Computed values

r²SCAN gives a neutral platinum vacancy defect (Vac_Pt) (site 2 of 5) in Pt₈Y₂P in Cm (33-atom cell) a maximum host-atom displacement of 0.242 Å. HSE06 predicts that the (110) surface of Nb8In in I4/mmm (20.8 Å film) has a calculated E_gap of 0.0 eV. rVV10 predicts that a freestanding sheet of ordered Hf₀.₈Zr₀.₂Se₂ in C2/m (2 layers) has an ionization energy of 5.7 eV. rVV10 gives an arsenic dopant on a selenium site (As_Se) (site 3 of 4) in ordered GaTe₀.₃₇₅Se₀.₅S₀.₁₂₅ in P1 (1 in 8) (remark: doubtful: the moment doesn't fit the electron count, so bands are partly filled on this k-mesh) a net spin magnetisation per cell of 0.526 μ_B and a maximum local spin moment of 0.036 μ_B.